DFT results

According to r²SCAN+rVV10, Rb4Ce3PaS8 in R-3m has an average volume per atom of 29.2 Å³/atom. According to r²SCAN, orthorhombic Ti2Ru3Ge in Cmmm has an average volume per atom of 14.0 Å³/atom. At the r²SCAN level, rhombohedral CrTi4Se8 in R-3m shows an average volume per atom of 21.9 Å³/atom. According to r²SCAN, orthorhombic Zr2AlB2 in Cmmm has an average volume per atom of 13.7 Å³/atom. At the r²SCAN level, MnFe2Ir5 in Pbam shows an average volume per atom of 13.6 Å³/atom. According to r²SCAN+U, tetragonal BaMn2Am2O7 in I4/mmm has an average volume per atom of 12.9 Å³/atom. At the r²SCAN level, orthorhombic CsTl2CdF5 in Immm shows an average volume per atom of 20.6 Å³/atom. According to r²SCAN, monoclinic Ba2Cu2SbO6 in C2/m has an average volume per atom of 14.7 Å³/atom. According to r²SCAN+rVV10, monoclinic Cs2UNpS4 in P2/m has an average volume per atom of 30.1 Å³/atom. At the r²SCAN level, cubic EuPd3 in Pm-3m shows an average volume per atom of 17.9 Å³/atom. At the r²SCAN+rVV10 level, monoclinic PtBi5 in Cm shows an average volume per atom of 29.4 Å³/atom. According to r²SCAN+rVV10, trigonal NaHoCdCl6 in P-31c has an average volume per atom of 25.9 Å³/atom. According to r²SCAN, tetragonal PdSn5As4 in I4/mmm has an average volume per atom of 23.0 Å³/atom. According to r²SCAN+rVV10, rhombohedral PuMgSbI in R-3m has an average volume per atom of 33.4 Å³/atom. At the r²SCAN level, Ba5Pt2Ge in I4/mcm shows an average volume per atom of 35.0 Å³/atom. According to r²SCAN+U, K4VF6 in R-3c has an average volume per atom of 16.7 Å³/atom. At the r²SCAN level, orthorhombic Ca2BeP2 in Cmc2_1 shows an average volume per atom of 21.2 Å³/atom. According to r²SCAN, orthorhombic YZrAu6 in Pmm2 has an average volume per atom of 19.0 Å³/atom. At the r²SCAN level, hexagonal PdAg3Au2 in P6/mmm shows an average volume per atom of 17.2 Å³/atom. According to r²SCAN, orthorhombic TmAuAl in Pnma has an average volume per atom of 20.0 Å³/atom. According to r²SCAN, Y3PdAg2 in P4/mmm has an average volume per atom of 23.0 Å³/atom. According to r²SCAN+U, monoclinic KV2(PO4)3 in Cc has an average volume per atom of 12.8 Å³/atom. At the r²SCAN+rVV10 level, Na2CuAuBr6 in P1 shows an average volume per atom of 27.3 Å³/atom. At the r²SCAN level, monoclinic NbVGe4 in C2/m shows an average volume per atom of 15.4 Å³/atom. According to r²SCAN, monoclinic RbK(O2)2 in C2/m has an average volume per atom of 18.2 Å³/atom. According to r²SCAN+rVV10, monoclinic K2UZrS6 in P2_1/c has an average volume per atom of 25.2 Å³/atom. According to r²SCAN, monoclinic Mg3MnS4 in P2/c has an average volume per atom of 17.6 Å³/atom. At the r²SCAN level, tetragonal Ba4CaZn in P4/mmm shows an average volume per atom of 51.0 Å³/atom. According to r²SCAN, InHfNbO6 in P-31c has an average volume per atom of 12.3 Å³/atom. According to r²SCAN+rVV10, orthorhombic K2ZrS4 in Pbca has an average volume per atom of 25.8 Å³/atom. At the r²SCAN level, tetragonal La2MnCdAs2O2 in P-4m2 shows an average volume per atom of 20.1 Å³/atom. At the r²SCAN level, Co5Ge3 in C2/c shows an average volume per atom of 12.1 Å³/atom.